First-principles data

| formula | space group | system | method | remark | result |
|---|---|---|---|---|---|
| hexagonal lanthanum sesquioxide | P-3m1, no. 164 | (Zr_La–Si_La) defect complex, net charge +1, electron spin 1/2, roughly Cs local symmetry | hybrid DFT (HSE06) | this charge is never the stable one | net spin on all the La atoms 0.14 electrons; net spin on all the O atoms 0.33 electrons; net spin on all the Si atoms 0.01 electrons; net spin on all the Zr atoms 0.53 electrons |
| m-zirconium(IV) oxide | - | (Nb_Zr–La_Zr) defect complex, q = +1, S = 1/2, approximately C1 symmetry | DD-PBE0 on HSE06 geometries | a lower, rearranged state exists | net spin on all the La atoms 0.02 electrons; net spin on all the Nb atoms 0.00 electrons; net spin on all the O atoms 1.01 electrons; net spin on all the Zr atoms -0.03 electrons |